{"compound": "Y", "space_group": "P63/mmc", "system": "(01-12) surface, 17.0 Å slab, relaxed in the 1×1 cell, cut between atomic planes 1.42 Å apart, for the Y atom 2.12 Å below the outermost atom", "method": "r²SCAN", "remark": "a lower, probably false magnetic state was set aside", "out-of-plane displacement Δz from the bulk site (positive outward) [Å]": -0.17, "in-plane shift Δr_∥ from the bulk lattice site [Å]": 0.03, "nearest-neighbor Y-Y distance [Å]": 3.476}
{"compound": "diamond-cubic Ge", "system": "Bi-S pair (Bi_Ge–S_Ge), at the measured lattice, charge 0, spin 1/2, about Cs symmetry, nucleus: Ge with 4 Ge at 2.45 Å, 6.15 Å from the atom with the most spin, mean of 2 alike", "method": "PBEsol on HSE06 geometries", "remark": "this charge is never the stable one; sensitive to the k-mesh; the isotropic part lacks core polarization", "isotropic hyperfine coupling A_iso of the ⁷³Ge nucleus [MHz]": -15.4, "uniaxial part (A∥ − A_iso)/2 of the Ge-73 hyperfine tensor [MHz]": -1.12}
{"compound": "w-AlN", "system": "Al self-interstitial (Alᵢ), overall spin moment 0 μB when the defect charge is +1, 1 μB when it is 0", "method": "HISS", "remark": "such barriers missed their lab check, and real ones can be far lower", "electron capture barrier E_b (classical, CCD, initial charge state q = +1) [eV]": 0.00, "Marcus electron-capture barrier, q = +1 [eV]": 0.00}
{"compound": "F-covered Au(100) at a coverage of 17.8 F atoms/nm², starting from the clean surface", "system": "A = 1.34 nm² per surface cell", "method": "r²SCAN+rVV10", "remark": "a rebuilt layer, which a real surface needn't reach; from a provisional projection", "mean ICOHP per F–Au bond, added F with 1 Au neighbours [eV]": -3.48, "ICOBI-derived mean bond order of F–Au bonds formed by added F having 1 Au in the first coordination shell": 0.47}
{"compound": "a free-standing (001) film of 6 cation layers cut from monoclinic (P21/c) ZrO2", "system": "2×1 cell, bare, doped with 1 Ba for Zr and 1 O vacancy per 54 Å² cell, dopants in the outermost cation layer", "method": "r²SCAN on r²SCAN+rVV10 geometries", "remark": "not checked against measurements", "dopant solution energy per Ba atom, rock-salt BaO consumed and monoclinic ZrO₂ released [eV per Ba]": -1.452, "ΔE_vac(doped) − ΔE_vac(undoped) with ΔE_vac taken as dopant-side face minus far face [eV]": -2.25}
{"compound": "monoclinic HfO₂", "space_group": "P2₁/c, monoclinic", "system": "Hf-site Rh (Rh_Hf), charge +2, spin 3/2, about C1 symmetry, nucleus: O with 1 Rh at 1.90 Å and 2 Hf at 2.11 to 2.17 Å, 1.9 Å from the atom with the most spin", "method": "PBEsol on HSE06 geometries", "remark": "a lower, rearranged state exists", "Fermi contact hyperfine coupling a_iso of ¹⁷O [MHz]": -2.75, "A_dip(¹⁷O) (A∥ = A_iso + 2A_dip) [MHz]": -6.83, "C_Q(¹⁷O) [MHz]": -5.38, "atomic spin population (Voronoi partitioning) [electrons]": 0.181}
{"compound": "amorphous gallium zinc oxide with an atomic Ga:Zn ratio of 1:5", "system": "O atom (bonded to 1 Ga and 3 Zn; 3.74 Å from the defect) at an O vacancy holding two H (charge 0; as two H on metals; the missing O was bonded to 1 Ga and 3 Zn; nearest metals Ga at 1.8 Å, Zn at 2.0 Å, Zn at 2.7 Å, Zn at 2.8 Å and Zn at 3.1 Å)", "method": "r²SCAN", "remark": "such values missed their lab check; a learned potential made the glass", "oxygen-17 quadrupolar coupling C_Q [MHz]": 2.40, "quadrupolar asymmetry": 0.83}
{"compound": "monoclinic ZrO₂", "space_group": "P2₁/c, monoclinic", "system": "C-Mg pair (C_O–Mg_Zr), charge 0, spin 1, on the O site with 3 Zr at a mean 2.09 Å, about C1 symmetry, nucleus: O with 3 Zr at 2.03 to 2.13 Å, 2.76 Å from the atom with the most spin", "method": "r²SCAN on HSE06 geometries", "atomic spin population (Voronoi partitioning) [electrons]": 0.038}